Task: estimate the r2SCAN+U+V (U and V by linear response) result for RbReN3Cl5 (#71) (element: Re).
Answer: band gap calculated with r²SCAN+U+V 2.00 eV

Q: What does r2SCAN+U+V (U and V by linear response) give for K2Ni2CoF9 (#156) (element: Co)?
A: The band gap calculated with r²SCAN+U+V is 3.42 eV.